Computed values

When In2SbAsS6Se2 in P1 is calculated with vdW-DF-cx (remark: doubtful: it includes the strain energy of another functional's geometry), the energy of mixing ΔE_mix (reference states: InAsS3Se and InSbS3Se, both in space group P1) is 1.872 meV atom⁻¹.